Calculated properties

Within BEEF-vdW, Co₂IrTi₃(101̄0) [#164] (slab thickness = 11.0 Å) (remark: doubtful: it includes the strain energy of another functional's geometry) is found to have a specific surface energy of 2.21 J/m².
6R-Se₂Ta was studied in rVV10, where its unit-cell parameter a equals 3.514 Å and its c equals 38.18 Å. As measured, it has a = 3.46 Å (6R).
Within PBEsol+DMFT, AsCsMn [#129] is found to have a largest lasting magnetic moment of any d shell in the paramagnetic regime of 3.400 μB and a largest instantaneous d-shell moment m_inst of 3.591 μB.
Within DFT (PBEsol), CdMgSTe(112̄0) [#160] (slab thickness = 10.8 Å) is found to have a conduction band minimum below the vacuum level of 3.91 eV.
Within r2SCAN meta-GGA, Hf₂O₁₂Y₄Zr [#1] is found to have a ρ_calc of 6.628 g/cm3, a mean nearest-neighbour distance of 2.107 Å, a unit-cell parameter a of 6.299 Å, a b lattice parameter of 6.344 Å, a c of 6.534 Å and an average nearest-neighbor distance around Zr (CN = 6) of 2.123 Å.
A neutral Sb-on-Au antisite defect (Sb_Au) in AuCs₂Sb [#63] (supercell size: 32 atoms, reference: pure elements) was studied in DFT-LDA (remark: doubtful: it includes the strain energy of another functional's geometry), where its ΔEf equals 0.09 eV.
Within r2SCAN+D3(BJ)-ATM, As substituting for O (site 1 of 2) in ScAlO3 perovskite [Pnma] (1 in 24) is found to have a net μ_spin per cell of 1 μB and a largest on-site spin moment of 0.361 μB.
Si at the Ge position (Si_Ge) in GeO₄Ti [#18] (1-in-8 replacement) was studied in HSE06 hybrid DFT (remark: doubtful: the cell isn't fully relaxed), where its theoretical largest spacing between adjacent energy levels near the Fermi level equals 3.816 eV and its theoretical energy gap between occupied and unoccupied states equals 3.816 eV.
Within MACE-MPA-0 (machine-learned potential), BrCl₅Cs₂Ge [#107] is found to have a shear modulus (VRH average) of 4.68 GPa, a VRH-averaged elastic modulus E of 11.28 GPa, a stiffness matrix element C11 of 12.90 GPa, a stiffness matrix element C12 of 2.71 GPa, a stiffness matrix element C13 of 3.06 GPa and a stiffness matrix element C33 of 13.87 GPa.
Within MACE-MPA-0 (machine-learned potential), Cu₁₉Pd [#123] is found to have a formation enthalpy of -0.02 eV/atom.
Within HSE06 hybrid DFT, Hf4Ni3P8 [P-4m2] is found to have a density of states within about 0.4 eV of the Fermi energy of 0.241 states/eV per atom.
Within DFT (PBEsol), a neutral native F interstitial (Fᵢ) in F₆Na₂Sn [#136] (supercell size: 36 atoms, reference: pure elements) is found to have a ΔEf of 0.84 eV.
The neutral Fe vacancy (V_Fe) (site 1 of 3) in Fe₇Ni [#139] (calculated in a cell of 32 atoms) was studied in r2SCAN meta-GGA, where its mean outward NN displacement Δr around the defect equals -0.090 Å and its maximum host-atom displacement Δr_max equals 0.090 Å.
Zn substituting for Mo in wolframite-type MgMoO4 [P2/c] (1 in 4) was studied in DFT (PBEsol), where its net μ_spin per cell equals 4 μB and its largest on-site spin moment equals 0.780 μB.
Within r2SCAN meta-GGA, Ga₄Sr₃(100) [#71] (slab thickness = 6.4 Å) is found to have a work function Φ of 2.81 eV.
Within WC, a neutral Se vacancy in Ca2Mn2O2SSe [P1] (32-atom cell, from the pure elements) (remark: doubtful: it includes the strain energy of another functional's geometry) is found to have a ΔEf of 4.05 eV.
Within SCAN, the neutral Ru vacancy (V_Ru) in MoNb₃Ru₂ [#123] (supercell size: 24 atoms, reference: pure elements) (remark: doubtful: it includes the strain energy of another functional's geometry) is found to have a ΔEf of 1.68 eV.
Within r2SCAN meta-GGA, Be substituting for Si in Y5Si3 [P63/mcm] (1 in 18) is found to have a unit-cell parameter a of 8.445 Å, a c of 6.420 Å, a mean distance between the dopant and its 11 nearest neighbours of 3.186 Å and a volumetric strain based on volume per atom of 0.059 %.
Within DFT (PBEsol), a neutral Ti vacancy in TiCoAl4 [Amm2] (36-atom cell, from the pure elements) is found to have a ΔEf of 1.61 eV.
CoAsS [Pmn21] was studied in PBEsol+DMFT, where its largest lasting magnetic moment of any d shell in the paramagnetic regime equals 0.000 μB and its largest instantaneous d-shell moment m_inst equals 1.321 μB.
Within OFR2, a neutral Cu vacancy (5-fold site) in MgLa2Cu3Zn4 [P-4m2] (30-atom cell, from the pure elements) (remark: doubtful: it includes the strain energy of another functional's geometry) is found to have a ΔEf of 0.76 eV.
SeTeY₂(110) [#99] (slab thickness = 8.7 Å) was studied in HSE06 hybrid DFT, where its theoretical band gap Eg equals 0.00 eV.
La substituting for Sc (next to 1 Co, 4 Rh, 6 Sc and 3 Zn) in Sc4Rh2CoZn [R-3m] (1 in 16) was studied in DFT (PBEsol), where its ΔE_sub equals 1.26 eV.
Within GW (G₀W₀@r2SCAN), Bi at the Ge position (Bi_Ge) in BeCdGeO₄ [#82] (1-in-5 replacement) is found to have a theoretical energy gap between occupied and unoccupied states of 1.374 eV.